{"compound": "ScGeBiTe₄", "space_group": "R3m", "method": "rev-vdW-DF2", "lattice parameter a [Å]": 4.243, "cell parameter along the c axis [Å]": 41.15, "mass density [g/cm3]": 6.498, "mean distance to the closest neighbouring atom [Å]": 2.957, "average layer-to-layer distance [Å]": 13.72}
{"compound": "TiSiO₄ (titanium orthosilicate)", "space_group": "Pmn2₁", "system": "As_O (next to 1 Si and 2 Ti), 6.25% As-doped", "method": "GGA-PBE", "lattice parameter a [Å]": 2.825, "unit-cell edge length b [Å]": 9.465, "cell parameter along the c axis [Å]": 4.475, "average of the 3 shortest interatomic distances from the doping site [Å]": 2.265, "volumetric strain based on volume per atom [%]": 5.988}
{"compound": "CaMgSi (calcium magnesium silicide)", "space_group": "Pnma", "system": "Y_Ca, substituted fraction x = 1/8", "method": "GGA-PBEsol", "lattice parameter a [Å]": 7.302, "unit-cell edge length b [Å]": 4.385, "cell parameter along the c axis [Å]": 8.295, "average of the 11 shortest interatomic distances from the doping site [Å]": 3.218, "volumetric strain based on volume per atom [%]": -0.844}
{"compound": "In₃AlO₆", "space_group": "R3", "system": "Zr_Al, substituted fraction x = 1/4", "method": "GGA-PBE", "lattice parameter a [Å]": 5.455, "cell parameter along the c axis [Å]": 14.45, "average of the 6 shortest interatomic distances from the doping site [Å]": 2.113, "volumetric strain based on volume per atom [%]": 3.741}
{"compound": "ferroelectric lithium metaniobate", "method": "GGA-PBEsol", "lattice parameter a [Å]": 5.133, "cell parameter along the c axis [Å]": 13.81, "mass density [g/cm3]": 4.674, "mean distance to the closest neighbouring atom [Å]": 1.917, "minimum nearest-neighbour distance [Å]": 1.884, "measured": "a = 5.148, c = 13.863 Å (single crystal, congruent composition), density 4.64 g/cm³ (298 K)"}
{"compound": "TiPtSi", "space_group": "F-43m", "system": "Ni_Pt, substituted fraction x = 1/8", "method": "GGA-PBE", "lattice parameter a [Å]": 5.860, "average of the 8 shortest interatomic distances from the doping site [Å]": 2.464, "volumetric strain based on volume per atom [%]": -1.845}
{"compound": "Zr2BC", "space_group": "R-3m", "system": "Hf substituting for Zr, 1 in 14", "method": "GGA-PBE", "lattice parameter a [Å]": 3.355, "cell parameter along the c axis [Å]": 16.93, "average of the 6 shortest interatomic distances from the doping site [Å]": 2.388, "volumetric strain based on volume per atom [%]": -0.219}
{"compound": "Sr₃Ca₃Hg₄", "space_group": "Amm2", "method": "GGA-PBEsol", "lattice parameter a [Å]": 4.386, "unit-cell edge length b [Å]": 12.14, "cell parameter along the c axis [Å]": 12.12, "mass density [g/cm3]": 6.104, "mean distance to the closest neighbouring atom [Å]": 3.260, "average distance from Sr to its 6 nearest neighbors [Å]": 3.370}
{"compound": "YSc₇N₈", "space_group": "C2/m", "system": "O_N (site 3 of 4), 12.5% O-doped", "method": "GGA-PBEsol", "lattice parameter a [Å]": 20.90, "unit-cell edge length b [Å]": 3.193, "cell parameter along the c axis [Å]": 5.521, "average of the 6 shortest interatomic distances from the doping site [Å]": 2.309, "volumetric strain based on volume per atom [%]": -0.502}
{"compound": "TiSi (titanium monosilicide)", "space_group": "Cmmm", "method": "GGA-PBEsol", "lattice parameter a [Å]": 3.621, "unit-cell edge length b [Å]": 4.108, "cell parameter along the c axis [Å]": 3.791, "mass density [g/cm3]": 4.473, "mean distance to the closest neighbouring atom [Å]": 2.622, "minimum nearest-neighbour distance [Å]": 2.622, "measured": "TiSi (Pnma): density 4.21 g/cm³ (X-ray)"}
{"compound": "Al₄N₃P", "space_group": "P3m1", "system": "C_N (site 3 of 3), 16.7% C-doped", "method": "GGA-PBEsol", "lattice parameter a [Å]": 3.258, "cell parameter along the c axis [Å]": 10.97, "average of the 4 shortest interatomic distances from the doping site [Å]": 1.941, "volumetric strain based on volume per atom [%]": 0.939}
{"compound": "TiN (titanium(III) nitride)", "space_group": "I4/mmm", "system": "Sn_Ti, +2.25% (001) epitaxial strain, dopant fraction 1/16", "method": "GGA-PBE", "lattice parameter a [Å]": 3.071, "cell parameter along the c axis [Å]": 4.255, "average of the 6 shortest interatomic distances from the doping site [Å]": 2.182, "volumetric strain based on volume per atom [%]": 1.030}
{"compound": "FeCu₄Al₅", "space_group": "P4/mmm", "system": "Ni_Fe, substituted fraction x = 1/4", "method": "GGA-PBEsol", "lattice parameter a [Å]": 2.888, "cell parameter along the c axis [Å]": 15.09, "average of the 8 shortest interatomic distances from the doping site [Å]": 2.461, "volumetric strain based on volume per atom [%]": 0.192}
{"compound": "Si₅C₃Ge₂", "space_group": "Imm2", "system": "Ga_Si (site 3 of 3), 10% Ga-doped", "method": "GGA-PBEsol", "lattice parameter a [Å]": 3.245, "unit-cell edge length b [Å]": 17.11, "cell parameter along the c axis [Å]": 5.025, "average of the 2 shortest interatomic distances from the doping site [Å]": 2.048, "volumetric strain based on volume per atom [%]": 0.930}
{"compound": "CoPt", "space_group": "Pmma", "method": "GGA-PBEsol", "lattice parameter a [Å]": 4.261, "unit-cell edge length b [Å]": 2.674, "cell parameter along the c axis [Å]": 4.563, "mass density [g/cm3]": 16.23, "mean distance to the closest neighbouring atom [Å]": 2.586, "minimum nearest-neighbour distance [Å]": 2.586, "measured": "CoPt (phase not stated): density 15.7 g/cm³ (X-ray density)"}
{"compound": "CuO", "space_group": "P42/mmc", "method": "GGA-PBE", "lattice parameter a [Å]": 2.945, "cell parameter along the c axis [Å]": 5.160, "mass density [g/cm3]": 5.904, "mean distance to the closest neighbouring atom [Å]": 1.958, "minimum nearest-neighbour distance [Å]": 1.958, "measured": "CuO (tenorite, C2/c): density 6.5 g/cm³"}